Computed values

LDA gives an Al substitutional on Si in α-strontium disilicide (site fraction 1/16) (remark: doubtful: it includes the strain energy of another functional's geometry) a substitution energy of 0.18 eV.
r²SCAN predicts that trigonal TaNbC2 (space group P-3m1) has a density of states within about 0.4 eV of the Fermi level of 0.407 states/eV per atom.
r2SCAN+D3(BJ)-ATM gives the (10-10) surface of Rh2Ga2Ge (space group P-3m1) (10.7 Å film) a surface energy of 1.72 J/m².
r²SCAN predicts that a Ga substitutional on Sn (next to 2 S and 4 Se) in monoclinic Pb5Sn3SSe7 (space group Pm) (site fraction 1/6) has a lattice constant a of 7.470 Å, a lattice constant b of 4.298 Å, a lattice constant c of 14.29 Å, a mean distance from the doped site to its 6 nearest neighbours of 3.045 Å and a change in volume per atom of -1.403 %.
SevenNet-l3i5 (machine-learned potential) predicts that antiperovskite Sr3SnO (space group Pm-3m) has a longitudinal speed of sound in a polycrystal of 3.605 km/s, a transverse speed of sound in a polycrystal of 2.023 km/s and an elastic Debye temperature of 221.2 K.
PET-MAD-S 1.6 (machine-learned potential) predicts that tetragonal Ru2PtCuAl2 (space group P4/mmm) has a formation energy of -0.46 eV per atom.
HSE predicts that neutral antisite In on the Ga sublattice (site 1 of 2) in monoclinic InGaAlSb3 (space group Pm) (48 atoms/cell) has a calculated widest gap near the Fermi level of 0.872 eV and a calculated gap between filled and empty levels of 0.872 eV.
HISS+SOC gives an orthorhombic KGeNO(100) slab (space group Pca21) (14.4 Å thick) a calculated smallest direct gap of 4.471 eV.
r²SCAN predicts that the (11-20) surface of Rb2NaIrBr6 (space group P-3m1) (11.0 Å film) has an electron affinity of 3.82 eV.
TM gives a tetragonal CaIrNiP2(100) slab (space group I-4m2) (3.9 Å thick) a density of states within about 0.2 eV of the Fermi level of 0.661 states/eV per atom.
HSE predicts that a neutral missing O atom in cubic CaLu2O4 (space group Fd-3m) (28-atom supercell, referenced to the pure elements) (remark: doubtful: it includes the strain energy of another functional's geometry) has a formation energy of 6.63 eV.
PBEsol+DMFT predicts that a neutral Ni-on-Au antisite in Ni3AuC (space group Pm-3m) (35-atom cell) has a largest lasting moment of a d shell in the paramagnet of 0.613 μB and a largest instantaneous moment of a d shell of 1.061 μB.
mBEEF gives monoclinic CaNb3O8 (space group Cm) (remark: doubtful: it includes the strain energy of another functional's geometry) a formation energy of -2.98 eV per atom.
r²SCAN predicts that tetragonal Sc4ZrTaCo6 (space group I4/mmm) has a density of 7.163 g/cm³, a mean distance to the nearest neighbour of 2.683 Å, a lattice constant a of 4.439 Å, a lattice constant c of 18.96 Å, a mean distance from Zr to its 8 nearest neighbours of 2.655 Å and a mean distance from Ta to its 8 nearest neighbours of 2.655 Å.
WC gives a Cu substitutional on Ni in tetragonal Y3Pt2Ni (space group P4/mmm) (25% Cu-doped) (remark: doubtful: the k-mesh, or the interpolation on it, may be too coarse) a density of states within about 0.4 eV of the Fermi level of 0.630 states/eV per atom.
HSE gives monoclinic Ge5Si4C (space group Cm) a density of states within about 0.4 eV of the Fermi level of 0.038 states/eV per atom.
vdW-DF3-opt1 predicts that Mo substituting for Hf in CaHfCu4Al2 (space group P-6m2) (1 in 4) (remark: doubtful: it includes the strain energy of another functional's geometry) has a substitution energy of 1.73 eV.
mBEEF predicts that a Zn substitutional on Al (next to 3 Ir, 2 Ni and 3 Rh) in trigonal IrRhNiAl3 (space group P3m1) (site fraction 1/18) (remark: doubtful: it includes the strain energy of another functional's geometry) has a substitution energy of 1.31 eV.
HSE gives a tetragonal Pt4Cu5(100) slab (space group I4/mmm) (7.9 Å thick) a calculated band gap of 0.00 eV.
WC gives a monoclinic Ca2Fe2Ge2N(010) slab (space group C2/m) (7.9 Å thick) a calculated band gap of 0.00 eV.
HSE predicts that a cubic Mn4GeS8(001) slab (space group F-43m) (4.6 Å thick) has a net magnetic moment of 1.23 μB per atom.
HSE gives monoclinic Cd5SSe4 (space group Cm) a calculated widest gap near the Fermi level of 1.581 eV and a calculated gap between filled and empty levels of 1.581 eV.
GGA-PBEsol gives Cd substituting for Pd (next to 6 Al and 7 Pd) in Pd5Al3 (space group Pbam) (1 in 20) a density of states within about 0.4 eV of the Fermi level of 0.346 states/eV per atom.
HSE12s gives rhombohedral BaMgPdAl (space group R3m) a density of states within about 0.2 eV of the Fermi level of 0.653 states/eV per atom and a mean Fermi velocity of 4.974 10⁵ m/s.
r²SCAN predicts that a neutral missing Ru atom (next to 3 Pd, 2 Pt, 3 Ru and 5 Si) in monoclinic Ru3PtPd2Si3 (space group Pm) (36 atoms/cell) has a mean outward shift of the defect site's first shell of neighbours of 0.010 Å and a largest shift of a host atom of 0.229 Å.
GGA-PBEsol predicts that monoclinic Be4Si3CN8 (space group C2) has a volume of 7.8 Å³ per atom.
GGA-PBEsol predicts that monoclinic BaCaMn4Bi4 (space group Pm) (remark: not the ground state) has a net magnetic moment of 1.37 μB per atom.
HSE gives the (001) surface of SrNiAl2 (space group Cmcm) (10.7 Å film) (remark: doubtful: it includes the strain energy of another functional's geometry) a surface energy of 1.23 J/m².
HSE predicts that a tetragonal LaRhNiGa2(100) slab (space group P4/nmm) (6.4 Å thick) (remark: doubtful: it includes the strain energy of another functional's geometry) has a surface energy of 1.38 J/m².
r²SCAN predicts that a neutral P vacancy (site 3 of 6) in In5GaP6 (space group Cm) (36-atom cell) has a mean outward shift of the defect site's first shell of neighbours of -0.146 Å and a largest shift of a host atom of 0.570 Å.
PBEsol+D3(BJ) predicts that a monoclinic In3Ga2Sn2(100) slab (space group C2/m) (10.2 Å thick) has a density of states within about 0.2 eV of the Fermi level of 0.493 states/eV per atom.
HSE gives triclinic Hf12Te3S (space group P1) a volume of 21.3 Å³ per atom.